Q: What does PBEsol give for Ta3TiRh4 (I4/mmm)?
A: The bulk modulus is 248 GPa.

Task: estimate the OFR2 result for Ge3Ga3Sb3SeS2 (P31m) (-1% uniaxial strain along [11-20]).
Answer: theoretical minimum vertical band gap 0.437 eV

Task: estimate the MVS result for CdGaSbTe (R3m).
Answer: hole effective mass (harmonic mean over directions) 0.200 mₑ

Task: estimate the AK13 result for Bi2SO6 (C2/c).
Answer: mean high-frequency relative permittivity 4.544 and n∞ (orientational average) 2.132

Q: What does PBEsol give for BaNiCu (P-6m2) (remark: without LO-TO splitting)?
A: The highest-frequency Γ mode without LO–TO splitting is 213 1/cm.

Q: What does PET-OMAD-S (machine-learned potential) give for In3GaBi4 (I-42m)?
A: The ΔHf is 0.05 eV atom⁻¹.

Task: estimate the PBEsol result for Hf3TaCN3 (Pm-3m) (remark: without LO-TO splitting).
Answer: highest-frequency Γ mode without LO–TO splitting 606 1/cm

Q: What does RS-DDH give for LuInP2O8 (I-4m2)?
A: The theoretical band gap is 6.60 eV.

Task: estimate the r2SCAN+rVV10 result for WMn2Ga (Fm-3m).
Answer: V/N 14.0 Å³ per atom

Task: estimate the Buckingham (force field) result for bronze-phase titanium(IV) oxide (ε_[010] = +1%, uniaxial).
Answer: energy relative to the unstrained structure 1.096 meV atom⁻¹ and σ (uniaxial, tension positive) 2.898 GPa

Task: estimate the SevenNet-l3i5 (machine-learned potential) result for Cs3PS3 (R3m).
Answer: ΔHf -0.95 eV atom⁻¹

Q: What does SCAN0 give for Rb2NaIrCl6 (I4/m)?
A: The theoretical band gap is 4.31 eV.

Q: What does PBEsol give for TiNb3 (Fm-3m)?
A: The C44 is 16.98 GPa, the Drude ħω_p (rms average over x, y and z) is 7.845 eV, the orientation-averaged ρλ product is 3.970 10⁻¹⁶ Ω m², the ν_VRH is 0.427, the longitudinal sound velocity vl (polycrystalline) is 4.994 km s⁻¹ and the aggregate shear-wave velocity VS is 1.782 km s⁻¹.

Task: estimate the r²SCAN result for Cd3ZnSe4 (R3m) (under 3 GPa pressure).
Answer: V/N 25.9 Å³ per atom

Q: What does PBEsol give for CsMgAgSe2 (Cmme)?
A: The wavenumber of the lowest-lying optical phonon at the Brillouin zone centre (negative if imaginary) is 21.46 1/cm, the mean high-frequency relative permittivity is 5.168 and the n∞ (orientational average) is 2.273.

Task: estimate the r²SCAN result for Al2BP2As (P3m1) ((0001)-plane biaxial strain: -0.5%).
Answer: theoretical band gap 1.31 eV

Task: estimate the Tersoff (force field) result for SiGe (Fmmm) (-1.5% (001) biaxial strain, out-of-plane dimension fixed) (remark: doubtful: it relaxed to a cell whose proportions differ from the given one's by over 8%).
Answer: energy relative to the unstrained structure 6.706 meV atom⁻¹ and average of the two in-plane principal stresses (tension taken as positive) -3.280 GPa

Task: estimate the PBEsol result for RbAlCl6 (P1).
Answer: modulus of rigidity (Hill average) 2.42 GPa, E_VRH 6.28 GPa, frequency of the highest optical mode at Γ in the computed cell 493.2 1/cm, ν_VRH 0.295, longitudinal sound velocity vl (polycrystalline) 2.024 km s⁻¹ and aggregate shear-wave velocity VS 1.090 km s⁻¹

Task: estimate the SCAN+rVV10 result for Ag2AuIn (P4/mmm) (lattice fixed to that of Pd2AuIn).
Answer: average DOS within approximately ±0.2 eV of the Fermi level 0.255 states/eV per atom and mean Fermi speed 12.64 10⁵ m/s

Task: estimate the r²SCAN result for Fr2WOCl5 (I4mm) (under 4 GPa pressure).
Answer: dilatation ΔV/V -17.30 %

Task: estimate the PBEsol result for CdCN2 (I-42d).
Answer: wavenumber of the lowest-lying optical phonon at the Brillouin zone centre (negative if imaginary) 29.15 1/cm, mean high-frequency relative permittivity 3.508, n∞ (orientational average) 1.873 and birefringence n∥ − n⊥ relative to the optic axis 0.414

Q: What does rSCAN give for Nb6Mn4AgPd (I4/mmm) (remark: doubtful: it includes the strain energy of another functional's geometry)?
A: The ΔHf is 0.07 eV atom⁻¹.

Q: What does PET-MAD-S 1.6 (machine-learned potential) give for AlBAsSb (Pmm2)?
A: The Debye temperature from elastic wave velocities is 387.4 K.

Task: estimate the r²SCAN result for BaIn2 (P6/mmm) (remark: without LO-TO splitting).
Answer: highest-frequency Γ mode without LO–TO splitting 157 1/cm